Computed values

[r2SCAN+rVV10//rev-vdW-DF2] MoOCl4 adsorbed on B-precovered Mo(110) with 23.2 B atoms per nm², slab cell with a surface area of 1.12 nm² (remark: the same calculation in rev-vdW-DF2 missed its lab check on clean surfaces; an adsorbed state may be short-lived; it may split as it lands; it binds differently on the clean surface): adsorption energy difference from the bare surface (positive if weaker) = 4.42 eV
[GGA-PBEsol] HfO2:Lu (Pca2₁, 6.25% cation-site substitution, 1.56% of O sites vacant for charge balance), one Hf30Lu2O63 quasi-random supercell as a single-domain (001) film, equibiaxial strain of 0%, Voigt axes set with 1 on the long axis and 3 on the polarization vector counted from the fluorite structure (remark: not checked against measurements): C44 = 85 GPa, C55 = 83 GPa, C66 = 120 GPa
[r²SCAN] α-Al2O3, C–C defect pair (C_Al–C_Al), charge -4, C1 symmetry, local vibrational mode: the 5th highest of 5, mostly of atoms other than the defect's C and C (remark: its lab check passed, but had no case like this): ω_harm = 934 cm^-1, harmonic vibrational frequency with carbon-13 substituted for both of the defect's carbon-12 atoms = 931 cm^-1
[GGA-PBEsol] RuAl [Pm-3m], S randomly substituted for Al, Al-site fraction 24%, overall site fraction 11.8/100: shortest S–S distance = 2.98 Å, minimum S–Al nearest-neighbor distance = 2.71 Å, minimum S–Ru nearest-neighbor distance = 2.24 Å, shortest Al–Al distance = 2.76 Å, minimum Al–Ru nearest-neighbor distance = 2.44 Å, shortest Ru–Ru distance = 2.74 Å